DFT results

LiGeAs [R-3m] by BEEF-vdW -> average volume per atom 20.1 Å^3/atom